formula	space group	case	functional	remark	result
Al₂O₃/In₀.₅Ga₀.₅As(110)	-	As atom (bonded to 1 Si at 2.34 Å, 1 Ga at 2.53 Å and 1 In at 2.72 Å; bonded to the added Si; 0.6 Å into the In0.5Ga0.5As from the interface) at a Ga dangling bond (backed by three As) with Si in place of the Ga (charge +2; 1.4 Å into the In0.5Ga0.5As from the interface) in a stack	r2SCAN ΔSCF on HSE06 geometries	atoms' shifts narrowly missed their lab check; one small model of the interface; the alloy is an ordered stand-in	core-level As 3d binding-energy shift (relative to the mean line inside the In0.5Ga0.5As without the defect) 0.75 eV
cubic BAs	F-43m	Be on B's site next to interstitial H, charge 0, atom: As with 1 H at 1.63 Å, 3 B at 2.06 to 2.07 Å and 1 Be at 2.44 Å, 1.6 Å from the defect	r2SCAN ΔSCF	such values missed their lab check; one k-point can split like atoms by about 0.3 eV	core-level As 3d binding-energy shift (relative to the perfect crystal) 0.41 eV; initial-state part of the As 3d shift (relative to the perfect crystal) 0.53 eV; final-state (screening) part of the As 3d shift (relative to the perfect crystal) -0.12 eV
zinc-blende gallium arsenide	-	Se_As-Ga_As, charge -1, atom: As with 4 Ga at 2.43 to 2.48 Å, 4.0 Å from the defect	r2SCAN ΔSCF	such values missed their lab check; one k-point can split like atoms by about 0.3 eV	core-level As 3d binding-energy shift (relative to the perfect crystal) -0.38 eV; initial-state part of the As 3d shift (relative to the perfect crystal) -0.37 eV; final-state (screening) part of the As 3d shift (relative to the perfect crystal) -0.01 eV